Simulation summary

| Formula | Space group | Case | Functional | Remark | Result |
|---|---|---|---|---|---|
| Fe₃Co₂NiGe₃ (iron cobalt nickel germanide) | Amm2 | - | PBEsol+DMFT | - | maximum long-time d-shell magnetic moment in the paramagnetic phase 2.039 Bohr magnetons; largest equal-time local magnetic moment of any d shell 2.409 Bohr magnetons |
| GaAlPSb | P4̄m2 | S on the P site (SP) (next to 4 Al), 1 in 8 | r2SCAN meta-GGA | - | a-axis lattice constant 4.128 angstrom; cell length c 11.52 angstrom; mean distance between the dopant and its 4 nearest neighbours 2.484 angstrom; atomic volume change ΔΩ/Ω_0 0.213 % |
| Mg3CdZn2Se6 | Cm | neutral Mg vacancy (site 1 of 3), 36-atom cell, from the pure elements | PET-OMat-S (machine-learned potential) | - | ΔE_f 4.44 eV |
| Sb3Te2 | C2/m | - | r2SCAN meta-GGA | - | a-axis lattice constant 7.491 angstrom; lattice constant b 4.297 angstrom; cell length c 10.57 angstrom; mass density 6.387 g/cm3; average nearest-neighbour interatomic distance 3.003 angstrom; mean Te–neighbor distance (6 nearest neighbors) 3.284 angstrom |
| Au₅Sn intermetallic | R32 | Pd on the Sn site (PdSn), 1 in 4 | r2SCAN meta-GGA | - | a-axis lattice constant 5.077 angstrom; cell length c 14.57 angstrom; mean distance between the dopant and its 12 nearest neighbours 2.899 angstrom; atomic volume change ΔΩ/Ω_0 -1.689 % |
| MgCo₅Ga₄ intermetallic | P4/mmm | - | MACE-MPA-0 (machine-learned potential) | - | E_form -0.23 eV/atom |
| Ba₂Cu₄Zn₅ intermetallic | C2/m | (100)-oriented surface, 15.3 Å film | HSE06 hybrid DFT | doubtful: it includes the strain energy of another functional's geometry | E_surf 0.88 J/m^2 |
| CaCuSn intermetallic | P6̄2m | (101̄0)-oriented surface, 19.1 Å film | DFT (PBEsol) | - | density of states within about 0.2 eV of the Fermi energy 0.504 states/eV per atom |
| Ra₂TeF₂ | I4/mmm | Sb on the Te site (SbTe), 1 in 5 | HSE06 hybrid DFT | doubtful: the cell's symmetry or starting geometry may have kept it from a lower structure | ΔE_sub 2.73 eV |
| HfTiMoCo | F-43m | - | DFT-LDA | - | density of states within about 0.2 eV of the Fermi energy 0.983 states/eV per atom; Fermi-surface average of v_F 2.896 10⁵ m/s |
| ZrAu₂Al₂ intermetallic | P4/nmm | - | r2SCAN meta-GGA | - | E_form -0.55 eV/atom |
| cadmium carbodiimide (CdCN₂) | R3̄m | Pt on the Cd site (PtCd), 1 in 16 | N12-SX | - | calculated largest energy gap near the Fermi level 2.070 eV; calculated HOMO-LUMO gap 2.070 eV; net spin magnetic moment per cell 2 Bohr magnetons; largest atomic spin magnetic moment 1.278 Bohr magnetons |